| crystal | space group | system | method | net magnetic moment μ [μB/atom] | expt. |
|---|---|---|---|---|---|
| CuV2O6 | P-1 | +1% uniaxial strain along [001], other dimensions held | HSE06 | 0.11 | - |
| MnRuPtAl | F4̄3m | - | WC | 1.00 | - |
| InMnVF6 | P312 | - | LDA+U | 0.78 | - |
| tetragonal perovskite monostrontium ruthenate | I4/mcm | ε_biax = +0.5% in the (110) plane | LDA | 0.27 | unstrained SrRuO3 (orthorhombic perovskite, Pnma): saturation moment per atom = 0.28 μB |
| BaNiCu | P6̄m2 | at the lattice parameters of BaNiZn | r2SCAN+rVV10 | 0.00 | - |
| L12 FePd₃ | Pm3̄m | - | r2SCAN+rVV10 | 1.10 | saturation moment per atom = 1.09 μB (Cu3Au type, 0 K, ordered state) |
| L12 PtNi₃ | - | - | WC | 0.58 | saturation moment per atom = 0.38 μB (Cu3Au type (L1_2), ordered, annealed, ordered; extrapolated to 0 K) |
| Ti₄WCu₃ | P4/mmm | - | OFR2 | 0.27 | - |
| Cu2Sb-type MnAlGe | P4/nmm | +1% uniaxial strain along [001] | r2SCAN-L | 0.72 | unstrained MnAlGe (Cu2Sb type, P4/nmm): saturation moment per atom = 0.567 μB (spontaneous moment) |
| ordered VS₁.₅Se₀.₅ | Pm | at the lattice parameters of Mo₂S₃Se | rVV10 | 0.30 | - |
| GeVTe₃ | R3̄ | at the lattice parameters of GeCrTe₃ | HSE06 | 0.40 | - |
| infinite-layer LaNiO₂ | - | ε_biax = -0.8% in the (001) plane | HSE06 | 0.24 | - |